When the reaction SiFI* → SiI* + F* on Si-terminated TaSi2(10-12) is calculated with harmonic transition-state theory on RPBE//rev-vdW-DF2 (remark: the surface itself rearranges), the log10 of the forward rate constant in s⁻¹ (200 °C) is 8.8, the log10 of the forward rate constant in s⁻¹ (300 °C) is 9.4, the log10 of the forward rate constant in s⁻¹ (400 °C) is 9.8 and the log10 of the backward rate constant in s⁻¹ (300 °C, per site at unit coverages) is 5.3.
We ran harmonic transition-state theory on optB88-vdW//rev-vdW-DF2 on the NH3 + F → NH2 + HF reaction with all species adsorbed on Mo(110) (remark: the same calculation in rev-vdW-DF2 missed its lab check on barriers) and found that its log10 of the forward rate constant in s⁻¹ (200 °C, per site at unit coverages) is 2.1, its log10 of the forward rate constant in s⁻¹ (300 °C, per site at unit coverages) is 3.9, its log10 of the forward rate constant in s⁻¹ (400 °C, per site at unit coverages) is 5.1 and its log10 of the backward rate constant in s⁻¹ (300 °C, per site at unit coverages) is 10.8.
We ran harmonic transition-state theory on RPBE//rev-vdW-DF2 on the reaction Ru(cymene)* + O* → Ru(cyclo[C(C(CH3)2)CHCHC(CH3)CHCH])* + OH* on Ru(10-11) (cymene: p-cymene) (remark: the barrier may be too low, as DFT didn't follow the whole path) and found that its log10 of the forward rate constant in s⁻¹ (200 °C, per site at unit coverages) is -0.5, its log10 of the forward rate constant in s⁻¹ (300 °C, per site at unit coverages) is 2.0, its log10 of the forward rate constant in s⁻¹ (400 °C, per site at unit coverages) is 3.7 and its log10 of the backward rate constant in s⁻¹ (300 °C, per site at unit coverages) is 8.6.
We ran harmonic transition-state theory on r2SCAN+rVV10//rev-vdW-DF2 on the reaction Zn(Me-amd)(C2H5)* → Zn(C2H5)* + Me-amd* on Ir(111) (Me-amd: N,N'-dimethylacetamidinate) (remark: the same calculation in rev-vdW-DF2 missed its lab check on barriers; no saddle was found on the path) and found that its log10 of the forward rate constant in s⁻¹ (200 °C) is 11.9, its log10 of the forward rate constant in s⁻¹ (300 °C) is 12.3, its log10 of the forward rate constant in s⁻¹ (400 °C) is 12.6, its log10 of the backward rate constant in s⁻¹ (300 °C, per site at unit coverages) is 6.1 and its log10 of the reaction probability per collision from the gas (300 °C) is 0.0.
When the surface step MoCl2* + H* ⟶ MoCl* + HCl* on Mo5Si3(110) terminated by Si is calculated with harmonic transition-state theory on rev-vdW-DF2 (remark: this method missed its lab check on barriers; only an estimate, as no saddle converged), the log10 of the forward rate constant in s⁻¹ (200 °C, per site at unit coverages) is -7.8, the log10 of the forward rate constant in s⁻¹ (300 °C, per site at unit coverages) is -3.6, the log10 of the forward rate constant in s⁻¹ (400 °C, per site at unit coverages) is -0.7 and the log10 of the backward rate constant in s⁻¹ (300 °C, per site at unit coverages) is 12.6.
We ran harmonic transition-state theory on optB88-vdW//rev-vdW-DF2 on the reaction NH2NH* → NH2* + NH* on W(110) (remark: the same calculation in rev-vdW-DF2 missed its lab check on barriers) and found that its log10 of the forward rate constant in s⁻¹ (200 °C) is 10.7, its log10 of the forward rate constant in s⁻¹ (300 °C) is 11.2, its log10 of the forward rate constant in s⁻¹ (400 °C) is 11.6 and its log10 of the backward rate constant in s⁻¹ (300 °C, per site at unit coverages) is -11.2.
When Al(N(CH3)2)Cl(ad) dissociation to AlCl(ad) + N(CH3)2(ad) over Al3Ta(110) with Al termination is calculated with harmonic transition-state theory on optB88-vdW//rev-vdW-DF2 (remark: the same calculation in rev-vdW-DF2 missed its lab check on barriers), the log10 of the forward rate constant in s⁻¹ (200 °C) is 1.5, the log10 of the forward rate constant in s⁻¹ (300 °C) is 3.6, the log10 of the forward rate constant in s⁻¹ (400 °C) is 5.1 and the log10 of the backward rate constant in s⁻¹ (300 °C, per site at unit coverages) is 9.2.
When the reaction Ni(Me-amd)* → Ni* + Me-amd* on Ni/Si-terminated NiSi(111) (Me-amd: N,N'-dimethylacetamidinate) is calculated with harmonic transition-state theory on optB88-vdW//rev-vdW-DF2 (remark: the same calculation in rev-vdW-DF2 missed its lab check on barriers), the log10 of the forward rate constant in s⁻¹ (200 °C) is 5.8, the log10 of the forward rate constant in s⁻¹ (300 °C) is 6.9, the log10 of the forward rate constant in s⁻¹ (400 °C) is 7.7 and the log10 of the backward rate constant in s⁻¹ (300 °C, per site at unit coverages) is 7.2.
When the reaction Ti(N(CH3)2)* → Ti* + N(CH3)2* on Si-terminated C49-TiSi2(021) (axes a < c < b) is calculated with harmonic transition-state theory on optB88-vdW//rev-vdW-DF2 (remark: the same calculation in rev-vdW-DF2 missed its lab check on barriers), the log10 of the forward rate constant in s⁻¹ (200 °C) is -3.5, the log10 of the forward rate constant in s⁻¹ (300 °C) is -0.9, the log10 of the forward rate constant in s⁻¹ (400 °C) is 0.9 and the log10 of the backward rate constant in s⁻¹ (300 °C, per site at unit coverages) is 4.0.
When the reaction Al(Me-amd)* → Al* + Me-amd* on Al-terminated RuAl(100) (Me-amd: N,N'-dimethylacetamidinate) is calculated with harmonic transition-state theory on RPBE//rev-vdW-DF2, the log10 of the forward rate constant in s⁻¹ (200 °C) is 13.0, the log10 of the forward rate constant in s⁻¹ (300 °C) is 13.1, the log10 of the forward rate constant in s⁻¹ (400 °C) is 13.1 and the log10 of the backward rate constant in s⁻¹ (300 °C, per site at unit coverages) is 6.5.
When the reaction Rh(cod)(Cp)* + O* → Rh(Cp)* + cyclo[CH(O)CH2CH2CHCHCH2CH2CH]* on Rh(111) (cod: 1,5-cyclooctadiene) is calculated with harmonic transition-state theory on RPBE//rev-vdW-DF2 (remark: the path may rise further; only an estimate, as no saddle converged), the log10 of the forward rate constant in s⁻¹ (200 °C, per site at unit coverages) is -5.4, the log10 of the forward rate constant in s⁻¹ (300 °C, per site at unit coverages) is -2.3, the log10 of the forward rate constant in s⁻¹ (400 °C, per site at unit coverages) is -0.2 and the log10 of the backward rate constant in s⁻¹ (300 °C, per site at unit coverages) is -1.4.
We ran harmonic transition-state theory on optB88-vdW//rev-vdW-DF2 on AlCl3F* → AlCl3* + F* on Al/Ir-terminated IrAl(110) (remark: the same calculation in rev-vdW-DF2 missed its lab check on barriers; a lower path, on which other bonds change too, may exist; only an estimate, as no saddle converged) and found that its log10 of the forward rate constant in s⁻¹ (200 °C) is 2.1, its log10 of the forward rate constant in s⁻¹ (300 °C) is 4.0, its log10 of the forward rate constant in s⁻¹ (400 °C) is 5.3 and its log10 of the backward rate constant in s⁻¹ (300 °C, per site at unit coverages) is 5.7.
When the reaction Ni(dmap)* + H* → Ni* + Hdmap* on Al/Ni-terminated NiAl(110) (Hdmap: 1-dimethylamino-2-propanol, dmap: 1-dimethylamino-2-propoxide) is calculated with harmonic transition-state theory on rev-vdW-DF2 (remark: this method missed its lab check on barriers), the log10 of the forward rate constant in s⁻¹ (200 °C, per site at unit coverages) is -4.3, the log10 of the forward rate constant in s⁻¹ (300 °C, per site at unit coverages) is -1.3, the log10 of the forward rate constant in s⁻¹ (400 °C, per site at unit coverages) is 0.9 and the log10 of the backward rate constant in s⁻¹ (300 °C, per site at unit coverages) is 9.6.
We ran harmonic transition-state theory on RPBE//rev-vdW-DF2 on Al(CH3)2ClF* decomposition to Al(CH3)ClF* + CH3* on an Al-terminated γ-TiAl(110) slab and found that its log10 of the forward rate constant in s⁻¹ (200 °C) is 0.6, its log10 of the forward rate constant in s⁻¹ (300 °C) is 2.5, its log10 of the forward rate constant in s⁻¹ (400 °C) is 3.9 and its log10 of the backward rate constant in s⁻¹ (300 °C, per site at unit coverages) is 3.3.
We ran harmonic transition-state theory on r2SCAN+rVV10//rev-vdW-DF2 on RhH(PF3)3* → Rh(PF3)3* + H* on Al/Rh-terminated RhAl(110) (remark: the same calculation in rev-vdW-DF2 missed its lab check on barriers) and found that its log10 of the forward rate constant in s⁻¹ (200 °C) is 12.3, its log10 of the forward rate constant in s⁻¹ (300 °C) is 12.5, its log10 of the forward rate constant in s⁻¹ (400 °C) is 12.6 and its log10 of the backward rate constant in s⁻¹ (300 °C, per site at unit coverages) is 10.3.
When the reaction TaNCl2* → TaCl2* + N* on N-terminated ε-TaN(10-11) is calculated with harmonic transition-state theory on optB88-vdW//rev-vdW-DF2 (remark: the same calculation in rev-vdW-DF2 missed its lab check on barriers; the saddle has no imaginary mode on a rigid slab), the log10 of the forward rate constant in s⁻¹ (200 °C) is -4.2, the log10 of the forward rate constant in s⁻¹ (300 °C) is -1.2, the log10 of the forward rate constant in s⁻¹ (400 °C) is 0.9 and the log10 of the backward rate constant in s⁻¹ (300 °C, per site at unit coverages) is 8.3.
When *SiClF → *SiF + *Cl on CoSi2(111) (Si-terminated) is calculated with harmonic transition-state theory on RPBE//rev-vdW-DF2, the log10 of the forward rate constant in s⁻¹ (200 °C) is 3.3, the log10 of the forward rate constant in s⁻¹ (300 °C) is 4.9, the log10 of the forward rate constant in s⁻¹ (400 °C) is 6.1 and the log10 of the backward rate constant in s⁻¹ (300 °C, per site at unit coverages) is 5.7.
We ran harmonic transition-state theory on r2SCAN+rVV10//rev-vdW-DF2 on the decomposition of surface-bound CH2CH to surface-bound CH2 and CH on silicon-terminated tetragonal WSi2(112) (remark: the same calculation in rev-vdW-DF2 missed its lab check on barriers; the surface itself rearranges) and found that its log10 of the forward rate constant in s⁻¹ (200 °C) is 5.2, its log10 of the forward rate constant in s⁻¹ (300 °C) is 6.6, its log10 of the forward rate constant in s⁻¹ (400 °C) is 7.6 and its log10 of the backward rate constant in s⁻¹ (300 °C, per site at unit coverages) is 1.9.
We ran harmonic transition-state theory on RPBE//rev-vdW-DF2 on *C2H5 → *CH3CH + *H on Al3Ti(110) (Al-terminated) and found that its log10 of the forward rate constant in s⁻¹ (200 °C) is -0.8, its log10 of the forward rate constant in s⁻¹ (300 °C) is 1.5, its log10 of the forward rate constant in s⁻¹ (400 °C) is 3.1 and its log10 of the backward rate constant in s⁻¹ (300 °C, per site at unit coverages) is 6.2.
We ran harmonic transition-state theory on rev-vdW-DF2 on the reaction HCHO* → CH2* + O* on Si-terminated MnP-type RhSi(011) (axes b < a < c) (remark: this method missed its lab check on barriers) and found that its log10 of the forward rate constant in s⁻¹ (200 °C) is 1.0, its log10 of the forward rate constant in s⁻¹ (300 °C) is 3.2, its log10 of the forward rate constant in s⁻¹ (400 °C) is 4.7, its log10 of the backward rate constant in s⁻¹ (300 °C, per site at unit coverages) is 5.7 and its log10 of the reaction probability per collision from the gas (300 °C) is -0.6.
We ran harmonic transition-state theory on RPBE//rev-vdW-DF2 on SiN(CH3)2* → N(CH3)2* + Si* on the (110) face of Mo3Si terminated by Si and found that its log10 of the forward rate constant in s⁻¹ (200 °C) is 12.3, its log10 of the forward rate constant in s⁻¹ (300 °C) is 12.5, its log10 of the forward rate constant in s⁻¹ (400 °C) is 12.7 and its log10 of the backward rate constant in s⁻¹ (300 °C, per site at unit coverages) is 12.1.
We ran harmonic transition-state theory on r2SCAN+rVV10//rev-vdW-DF2 on the dissociation step Mo(NH2)Cl3(ad) → MoCl3(ad) + NH2(ad) on β-Mo2N(001) with mixed Mo/N termination (remark: the same calculation in rev-vdW-DF2 missed its lab check on barriers; may include the slab's own magnetism) and found that its log10 of the forward rate constant in s⁻¹ (200 °C) is -1.2, its log10 of the forward rate constant in s⁻¹ (300 °C) is 1.3 and its log10 of the forward rate constant in s⁻¹ (400 °C) is 3.0.
When AlH2(N(CH3)3)(a) → AlH2(a) + N(CH3)3(a) on mixed Al/Sc-terminated Al3Sc (111) is calculated with harmonic transition-state theory on RPBE//rev-vdW-DF2, the log10 of the forward rate constant in s⁻¹ (200 °C) is 8.3, the log10 of the forward rate constant in s⁻¹ (300 °C) is 9.2, the log10 of the forward rate constant in s⁻¹ (400 °C) is 9.9 and the log10 of the backward rate constant in s⁻¹ (300 °C, per site at unit coverages) is 10.5.
When the reaction Ru(cyclo[CH2CHCHCHCHCH])(C6H6)* → Ru(C6H6)* + cyclo[CH2CHCHCHCHCH]* on Ru/Si-terminated CsCl-type RuSi(110) is calculated with harmonic transition-state theory on r2SCAN+rVV10//rev-vdW-DF2 (remark: the same calculation in rev-vdW-DF2 missed its lab check on barriers), the log10 of the forward rate constant in s⁻¹ (200 °C) is 3.1, the log10 of the forward rate constant in s⁻¹ (300 °C) is 5.1, the log10 of the forward rate constant in s⁻¹ (400 °C) is 6.5 and the log10 of the backward rate constant in s⁻¹ (300 °C, per site at unit coverages) is -8.2.
We ran harmonic transition-state theory on optB88-vdW//rev-vdW-DF2 on the reaction iPr-dad* → CH3CH(CH3)NCHCNCH(CH3)CH3* + H* on Si-terminated NiSi2(111) (iPr-dad: 1,4-diisopropyl-1,4-diazabutadiene) (remark: the same calculation in rev-vdW-DF2 missed its lab check on barriers) and found that its log10 of the forward rate constant in s⁻¹ (200 °C) is 0.8, its log10 of the forward rate constant in s⁻¹ (300 °C) is 2.9, its log10 of the forward rate constant in s⁻¹ (400 °C) is 4.4, its log10 of the backward rate constant in s⁻¹ (300 °C, per site at unit coverages) is 7.0 and its log10 of the reaction probability per collision from the gas (300 °C) is 0.0.
When the dissociation of SiH3Br* into SiH3* and Br* on Si-terminated hexagonal MoSi2(10-11) is calculated with harmonic transition-state theory on RPBE//rev-vdW-DF2 (remark: the saddle is mainly another motion than the bond's breaking; further bonds break past the saddle; the reactant is unbound in this method, so this means little), the log10 of the forward rate constant in s⁻¹ (200 °C) is 8.4, the log10 of the forward rate constant in s⁻¹ (300 °C) is 9.0 and the log10 of the forward rate constant in s⁻¹ (400 °C) is 9.4.